First-principles data

Calculations on the reaction MoF5(g) + 5/8 Si2Cl6(g) + 15/8 H2(g) → Mo(s) + 5/4 SiF4(g) + 15/4 HCl(g) with rev-vdW-DF2 (remark: this method missed its lab check, putting depositions too far uphill) yield an electronic contribution to the reaction energy of -2.85 eV, a reaction free energy at 200 °C with each gas at 1 bar of -3.63 eV, a reaction free energy at 300 °C with each gas at 1 bar of -3.80 eV and a reaction free energy at 400 °C with each gas at 1 bar of -3.96 eV.
Calculations on a free-standing (111) film of 8 cation layers cut from polar orthorhombic (Pca21) ZrO2 (polar axis c, with 1 × (OH⁻ added on the positive face and H⁺ added on the negative face) per 46 Å² cell) with PBEsol on r²SCAN+rVV10 geometries (remark: not checked against measurements; sensitive to the arrangement of H) yield a vacuum level of the positively polarized surface relative to the negatively polarized surface of 0.49 eV.